Formula	Symmetry	Case	Theory	Remark	Result
HfZrO4	Pc	La on Hf's site next to Y on Hf's site, an ordered alloy, in its lowest form at each charge	r2SCAN	the pair may not be bound; not checked against measurements	lowest principal value of the elastic dipole (positive if it expands the crystal) (charge -2, Fermi level at the valence band top) 23.1 eV; middle principal value of the elastic dipole (positive if it expands the crystal) (charge -2, Fermi level at the valence band top) 34.6 eV; highest principal value of the elastic dipole (positive if it expands the crystal) (charge -2, Fermi level at the valence band top) 37.2 eV
monoclinic hafnium dioxide	-	tantalum at the hafnium position paired with indium at the hafnium position, ground-state structure at each charge state q	HSEsol	not checked against measurements	lowest principal value of the elastic dipole (positive if it expands the crystal) (charge 0) -2.8 eV; middle principal value of the elastic dipole (positive if it expands the crystal) (charge 0) -2.0 eV; highest principal value of the elastic dipole (positive if it expands the crystal) (charge 0) 0.5 eV
monoclinic zirconium oxide	-	platinum interstitial, ground-state configuration along the migration path	HSE06	a rival form or path lies close; not checked against measurements	lowest principal value of the elastic dipole (positive if it expands the crystal) (charge +2, Fermi level at the valence band top) 8.9 eV; middle principal value of the elastic dipole (positive if it expands the crystal) (charge +2, Fermi level at the valence band top) 16.8 eV; highest principal value of the elastic dipole (positive if it expands the crystal) (charge +2, Fermi level at the valence band top) 20.0 eV
3C-carborundum	F4̄3m	silicon vacancy paired with antimony at the silicon position, ground-state configuration along the migration path	PBEsol	not checked against measurements	lowest principal value of the elastic dipole (positive if it expands the crystal) (charge +1, Fermi level at the valence band top) -19.8 eV; middle principal value of the elastic dipole (positive if it expands the crystal) (charge +1, Fermi level at the valence band top) -1.0 eV; highest principal value of the elastic dipole (positive if it expands the crystal) (charge +1, Fermi level at the valence band top) 12.2 eV
3C-gallium monophosphide	-	oxygen at the phosphorus position paired with magnesium at the gallium position, ground-state structure at each charge state q	HSE06	not checked against measurements	lowest principal value of the elastic dipole (positive if it expands the crystal) (charge -1, Fermi level at the valence band top) -8.2 eV; middle principal value of the elastic dipole (positive if it expands the crystal) (charge -1, Fermi level at the valence band top) -7.4 eV; highest principal value of the elastic dipole (positive if it expands the crystal) (charge -1, Fermi level at the valence band top) 2.9 eV
anatase titanium(IV) oxide	-	ruthenium interstitial, ground-state configuration along the migration path	r2SCAN	not checked against measurements	lowest principal value of the elastic dipole (positive if it expands the crystal) (charge +2, Fermi level at the valence band top) 8.2 eV; middle principal value of the elastic dipole (positive if it expands the crystal) (charge +2, Fermi level at the valence band top) 16.0 eV; highest principal value of the elastic dipole (positive if it expands the crystal) (charge +2, Fermi level at the valence band top) 16.1 eV
wurtzite gallium mononitride	-	manganese at the gallium position paired with beryllium at the gallium position, ground-state structure at each charge state q	HSE06	not checked against measurements	lowest principal value of the elastic dipole (positive if it expands the crystal) (charge +1, Fermi level at the valence band top) -10.7 eV; middle principal value of the elastic dipole (positive if it expands the crystal) (charge +1, Fermi level at the valence band top) -9.8 eV; highest principal value of the elastic dipole (positive if it expands the crystal) (charge +1, Fermi level at the valence band top) -6.0 eV
diamond cubic Si	Fd-3m	S on Si's site next to Zn on Si's site, in its lowest form at each charge	DD-r2SCAN	-	lowest principal value of the elastic dipole (positive if it expands the crystal) (charge +1, Fermi level at the valence band top) -4.1 eV; middle principal value of the elastic dipole (positive if it expands the crystal) (charge +1, Fermi level at the valence band top) 3.1 eV; highest principal value of the elastic dipole (positive if it expands the crystal) (charge +1, Fermi level at the valence band top) 3.4 eV
Si2N2O	Cmc21	C on N's site next to P on Si's site, in its lowest form at each charge	r2SCAN	the supercell may bias an open shell's anisotropy; not checked against measurements	lowest principal value of the elastic dipole (positive if it expands the crystal) (charge +1, Fermi level at the valence band top) -6.0 eV; middle principal value of the elastic dipole (positive if it expands the crystal) (charge +1, Fermi level at the valence band top) -1.1 eV; highest principal value of the elastic dipole (positive if it expands the crystal) (charge +1, Fermi level at the valence band top) -0.8 eV
alpha-aluminium oxide	R3̄c	copper interstitial paired with calcium at the aluminum position, ground-state structure at each charge state q	r2SCAN	the supercell may bias an open shell's anisotropy; not checked against measurements	lowest principal value of the elastic dipole (positive if it expands the crystal) (charge +2, Fermi level at the valence band top) 30.5 eV; middle principal value of the elastic dipole (positive if it expands the crystal) (charge +2, Fermi level at the valence band top) 32.4 eV; highest principal value of the elastic dipole (positive if it expands the crystal) (charge +2, Fermi level at the valence band top) 56.5 eV
rutile GeO2	P42/mnm	interstitial He, in the lowest form on its migration path	HSE06	not checked against measurements	lowest principal value of the elastic dipole (positive if it expands the crystal) (charge 0) 2.1 eV; middle principal value of the elastic dipole (positive if it expands the crystal) (charge 0) 2.5 eV; highest principal value of the elastic dipole (positive if it expands the crystal) (charge 0) 10.8 eV
germanium-I	-	oxygen interstitial paired with aluminum at a substitutional site, ground-state structure at each charge state q	HSE06	-	lowest principal value of the elastic dipole (positive if it expands the crystal) (charge -1, Fermi level at the valence band top) 4.0 eV; middle principal value of the elastic dipole (positive if it expands the crystal) (charge -1, Fermi level at the valence band top) 4.1 eV; highest principal value of the elastic dipole (positive if it expands the crystal) (charge -1, Fermi level at the valence band top) 14.0 eV
wurtzite ZnO	P63mc	N on O's site next to interstitial Zn, in its lowest form at each charge	DD-r2SCAN	not checked against measurements	lowest principal value of the elastic dipole (positive if it expands the crystal) (charge +1, Fermi level at the valence band top) 10.4 eV; middle principal value of the elastic dipole (positive if it expands the crystal) (charge +1, Fermi level at the valence band top) 13.3 eV; highest principal value of the elastic dipole (positive if it expands the crystal) (charge +1, Fermi level at the valence band top) 14.6 eV
zincblende gallium monoarsenide	-	gallium vacancy paired with tin at the gallium position, ground-state structure at each charge state q	HSE06	-	lowest principal value of the elastic dipole (positive if it expands the crystal) (charge -2, Fermi level at the valence band top) -3.3 eV; middle principal value of the elastic dipole (positive if it expands the crystal) (charge -2, Fermi level at the valence band top) -2.6 eV; highest principal value of the elastic dipole (positive if it expands the crystal) (charge -2, Fermi level at the valence band top) -2.1 eV
cuprite (dicopper oxide)	-	calcium interstitial, ground-state configuration along the migration path	r2SCAN	a rival form or path lies close; not checked against measurements	lowest principal value of the elastic dipole (positive if it expands the crystal) (charge +2, Fermi level at the valence band top) 5.9 eV; middle principal value of the elastic dipole (positive if it expands the crystal) (charge +2, Fermi level at the valence band top) 7.1 eV; highest principal value of the elastic dipole (positive if it expands the crystal) (charge +2, Fermi level at the valence band top) 8.6 eV
zincblende indium monophosphide	-	phosphorus-on-indium antisite defect paired with cadmium at the indium position, ground-state structure at each charge state q	HSE06	-	lowest principal value of the elastic dipole (positive if it expands the crystal) (charge -1, Fermi level at the valence band top) -8.7 eV; middle principal value of the elastic dipole (positive if it expands the crystal) (charge -1, Fermi level at the valence band top) -8.3 eV; highest principal value of the elastic dipole (positive if it expands the crystal) (charge -1, Fermi level at the valence band top) 1.1 eV
wurtzite aluminium nitride	-	titanium at the aluminum position paired with magnesium at the aluminum position, ground-state structure at each charge state q	HSE06	not checked against measurements	lowest principal value of the elastic dipole (positive if it expands the crystal) (charge 0) 6.2 eV; middle principal value of the elastic dipole (positive if it expands the crystal) (charge 0) 11.4 eV; highest principal value of the elastic dipole (positive if it expands the crystal) (charge 0) 11.4 eV
low quartz (silicon(IV) oxide)	-	silicon vacancy paired with tin at the silicon position, ground-state structure at each charge state q	HSE06	depends on the cell's size; not checked against measurements	lowest principal value of the elastic dipole (positive if it expands the crystal) (charge 0) -14.4 eV; middle principal value of the elastic dipole (positive if it expands the crystal) (charge 0) 3.7 eV; highest principal value of the elastic dipole (positive if it expands the crystal) (charge 0) 6.6 eV
monoclinic gallia	-	gallium self-interstitial paired with calcium at the gallium position, ground-state structure at each charge state q	DD-r2SCAN	not checked against measurements	lowest principal value of the elastic dipole (positive if it expands the crystal) (charge 0) 32.2 eV; middle principal value of the elastic dipole (positive if it expands the crystal) (charge 0) 39.0 eV; highest principal value of the elastic dipole (positive if it expands the crystal) (charge 0) 43.3 eV
hexagonal La2O3	P-3m1	interstitial Zr, in the lowest form on its migration path	PBEsol	a rival form or path lies close; the supercell may bias an open shell's anisotropy; not checked against measurements	lowest principal value of the elastic dipole (positive if it expands the crystal) (charge +2, Fermi level at the valence band top) 8.3 eV; middle principal value of the elastic dipole (positive if it expands the crystal) (charge +2, Fermi level at the valence band top) 11.1 eV; highest principal value of the elastic dipole (positive if it expands the crystal) (charge +2, Fermi level at the valence band top) 11.1 eV
rhombohedral LaAlO3	R-3c	Sc on Al's site, in its lowest form at each charge	DD-r2SCAN	rough, as the host's stress is far from linear; not checked against measurements	lowest principal value of the elastic dipole (positive if it expands the crystal) (charge 0) 15.1 eV; middle principal value of the elastic dipole (positive if it expands the crystal) (charge 0) 17.4 eV; highest principal value of the elastic dipole (positive if it expands the crystal) (charge 0) 17.4 eV
cubic BAs	F-43m	Sc on B's site, in its lowest form at each charge	HSE06	not checked against measurements	lowest principal value of the elastic dipole (positive if it expands the crystal) (charge 0) 0.9 eV; middle principal value of the elastic dipole (positive if it expands the crystal) (charge 0) 24.6 eV; highest principal value of the elastic dipole (positive if it expands the crystal) (charge 0) 24.6 eV
zinc-blende CdTe	F-43m	vacancy of Te next to a vacancy of Te, in its lowest form at each charge	HSE06	the pair may not be bound; not checked against measurements	lowest principal value of the elastic dipole (positive if it expands the crystal) (charge +4, Fermi level at the valence band top) 20.9 eV; middle principal value of the elastic dipole (positive if it expands the crystal) (charge +4, Fermi level at the valence band top) 21.7 eV; highest principal value of the elastic dipole (positive if it expands the crystal) (charge +4, Fermi level at the valence band top) 21.8 eV
ZrSiO₄ (zirconium(IV) silicate)	I4₁/amd	zirconium vacancy paired with fluorine at the oxygen position, ground-state structure at each charge state q	HSE06	not checked against measurements	lowest principal value of the elastic dipole (positive if it expands the crystal) (charge -3, Fermi level at the valence band top) 11.1 eV; middle principal value of the elastic dipole (positive if it expands the crystal) (charge -3, Fermi level at the valence band top) 13.5 eV; highest principal value of the elastic dipole (positive if it expands the crystal) (charge -3, Fermi level at the valence band top) 22.6 eV